Formula & Space group & Method & max. atomic moment [μ_B] & Magnetic polarization J [T] & Energy of the lowest non-ferromagnetic order relative to the ferromagnetic state [meV per magnetic atom] \\
\hline
Fe(OH)$_{2}$F & Cc, #9 & DFT-r2SCAN & 3.91 & 0.00 & -196 \\